Simulation summary

When the indium molybdenum oxide InMoO3 in P-1 is calculated with r2SCAN, the B0 is 159 GPa.